Calculated properties

We ran DFT (PBEsol) on the (001) surface plane of monoclinic CdSnGe₂O₆ in C2/c, monoclinic (d_slab = 5.3 Å) and found that its IP is 6.3 eV. When P substituting for S in WC-type HfS in P-6m2 (1 in 18) is calculated with DFT (r2SCAN), the substitution energy E_sub is 0.6 eV. We ran DFT (r2SCAN) on a (11-20) film of SrAl (about 9 Å thick) and found that its density of states within about 0.2 eV of the Fermi energy is 1.008 states/eV per atom. When neutral Sᵢ in monoclinic Cu₅Si₂S₇ in C2, monoclinic (28-site supercell) is calculated with DFT (r2SCAN), the density of states within about 0.4 eV of the Fermi energy is 0.379 states/eV per atom.